Calculated properties

bare Cu2O(111), reaction Cu* + Ga(CH3)3(g) → [1 Ga in Cu's place, with 2 CH3 adsorbed]* + Cu(CH3)(g) at a top Cu atom (originally bonded to 1 O), 1.24 nm² cell
functional: HSE06-D3(BJ)//r²SCAN+rVV10
remark: not checked against measurements
ΔE_conv: -0.21 eV

clean rutile TiO2(110) surface, reaction Ti* + 2 Al(C2H5)3(g) → [2 Al in Ti's place, with 2 C2H5 adsorbed]* + Ti(C2H5)4(g) at a top Ti atom (originally bonded to 5 O), 1.15 nm² supercell
functional: RPBE//r²SCAN+rVV10
remark: not checked against measurements; a state may be metastable; sensitive to the slab's thickness; the new atom lies far from the old one's site
ΔE_conv: -0.56 eV